Computed values

[HISS] SiO2 on Si0.75Ge0.25(001) strained to Si, Si dangling bond (backed by two Si and one Ge, a centre of the Pb family) with added S near the interface, 0.9 Å into the Si0.75Ge0.25 from interface 1 (remark: one site in one model; the site was built around H, so may be tight; a lower structure may be missing; the passivant also bonds to other atoms; the defect moves or rebonds away from this site; not checked against measurements): Eb(S) at constant q = +1 (vs. free S atom, Eb > 0 means bound) = 3.56 eV, S BE w.r.t. isolated atom (Fermi level at Si₀.₇₅Ge₀.₂₅ VB maximum, positive = bound) = 3.41 eV
[HSE06] O vacancy with added S near the amorphous La₂O₃/amorphous SiO₂ interface, 1.8 Å into the amorphous La2O3 from interface 1 (remark: one site in one model; the defect moves or rebonds away from this site; a lower structure may be missing; the passivant doesn't stay bonded at the defect; includes a wider rearrangement of the stack; an unsure charge correction; its depth differs with its charge; not checked against measurements): energy released on binding a free S atom, with the Fermi level at the valence-band maximum of amorphous La₂O₃ = 13.49 eV, sulfur binding energy (positive when bound, relative to the free atom) for a midgap Fermi level in amorphous La₂O₃ = 4.05 eV
[r2SCAN] Si dangling bond (Si_3≡Si•) with added S near the HfO₂/Si(001) interface, 0.6 Å into the Si from interface 1, the upper (001) face of Si against HfO2 (remark: one site in one model; the site was built around H, so may be tight; a lower structure may be missing; the passivant also bonds to other atoms; a nearby site is lower; a lower state of another sort isn't counted; its depth differs with its charge; not checked against measurements): Eb(S) at constant q = -1 (vs. free S atom, Eb > 0 means bound) = 3.80 eV